DFT results

We ran ωB97M-V//r2SCAN+rVV10 on the reaction Ru(PhEt)(Et-chd) → Ru(PhEt)* + Et-chd (Ru(PhEt)(Et-chd) = (1-ethyl-1,4-cyclohexadiene)(ethylbenzene)ruthenium) on amorphous SiO2 with 4.1 Si-CH3 per nm² (1.45 nm² cell) (remark: not checked against measurements; may include the release of crowding strain; one patch of a glass that a learned potential made; the slab may have a lower form) and found that its reaction energy between isolated reactants and isolated products is 2.14 eV.